Calculated properties

optB86b-vdW predicts that trigonal ordered SnSe0.25S1.75 [P3m1] (remark: doubtful: it includes the strain energy of another functional's geometry) has a formation energy per atom of -0.52 eV/atom.
SCAN predicts that ZrIrNi2Si4 [Pm] has an electronic DOS in a window of about ±0.4 eV centered on the Fermi energy of 0.339 states/eV per atom.
DFT-PBEsol predicts that tetragonal intermetallic CoFe3 [P4/mmm] has an electronic DOS in a window of about ±0.2 eV centered on the Fermi energy of 0.650 states/eV per atom, a mean Fermi velocity ⟨vF⟩ of 3.231 10⁵ m/s, a spin polarization near the Fermi level of -1.16 % and a largest on-site spin moment of 2.526 μB.
DFT (LDA) gives a neutral Na vacancy defect (10-fold site) in rhombohedral Na4HgP2 (sodium mercury phosphide) [R-3m] (28-atom host supercell, chemical potentials taken from the elemental phases) (remark: doubtful: it includes the strain energy of another functional's geometry) a formation enthalpy of 1.82 eV.
DFT-r2SCAN gives Zn at the Sc position (site 2 of 2) in tetragonal CdSc2S4 (cadmium scandium sulfide) [I-4] (1 out of 10) a net spin magnetisation per cell of 1 μB and a largest on-site spin moment of 0.102 μB.
DFT (LDA) predicts that orthorhombic In4NSb3 [Amm2] has an electronic DOS in a window of about ±0.4 eV centered on the Fermi energy of 0.317 states/eV per atom.
PET-OMat-S (machine-learned potential) predicts that monoclinic AlAs2Ga2N [Pm] has a G_VRH of 47.25 GPa, a Young's modulus (Voigt–Reuss–Hill average) of 118.7 GPa, a highest phonon frequency at q = 0 for the cell used in the calculation of 526.0 1/cm, an enthalpy of mixing ΔH_mix from the Pm end members Ga2AlN3 and Ga2AlAs3 of 224.1 meV atom⁻¹, a VRH Poisson's ratio of 0.256 and an empirical Vickers hardness estimate of 7.134 GPa.
PBE+D3(BJ) gives Pt4Se4Te3S [P3m1] an atomic volume of 21.1 Å3/atom.
DFT-PBEsol gives the (100) facet of tetragonal ordered In0.4Ga0.6As [I-4m2] (thickness t = 4.1 Å) a surface energy γ of 0.51 J/m2.
PET-OMat-S (machine-learned potential) predicts that hexagonal Na6ZnSe4 (sodium zinc selenide) [P6_3mc] has an atomic volume of 25.1 Å3/atom.
revPBE predicts that the (11-20) facet of rhombohedral AlCSiTa [R3m] (thickness t = 7.6 Å) has an electronic DOS in a window of about ±0.2 eV centered on the Fermi energy of 0.209 states/eV per atom.
PBEsol+D3 predicts that As at the S position (site 2 of 3) in orthorhombic Li2CdSnS4 (lithium cadmium tin sulfide) [Pmn2_1] (1 out of 16) (remark: doubtful: it includes the strain energy of another functional's geometry) has an energy of substitution of 2.53 eV.
DFT-r2SCAN gives InAlCTe [R3m] an electronic DOS in a window of about ±0.4 eV centered on the Fermi energy of 0.289 states/eV per atom.
DFT-PBEsol predicts that monoclinic Cd2Hg3Mg2Te8Zn [Cm] has a formation energy per atom of -0.36 eV/atom.
DFT-PBEsol gives Au substituting for Ni in NiCo2S4 [I41/amd] (1 in 4) a lattice parameter a of 6.573 Å, a c-axis length of 9.284 Å, a mean dopant-site bond length (CN = 4) of 2.333 Å and a ΔV_atom/V_atom of 3.145 %.
DFT (LDA) predicts that the (11-20) facet of trigonal ordered Mg0.5Cd0.5S [P3m1] (thickness t = 4.0 Å) has an ionization energy of 6.62 eV.